Computed values

[HSE] triclinic Rb3Se6Si2Tl (P1) (remark: doubtful: it includes the strain energy of another functional's geometry): energy relative to the composition-weighted average of Tl2SiSe3 and Rb2SiSe3 in their P-1 forms = -6.928 meV atom⁻¹